orthorhombic MgLa3S (space group Pmmm, orthorhombic) by DFT-HSE06 (remark: without LO-TO splitting) => ω_max(Γ) 330 cm-1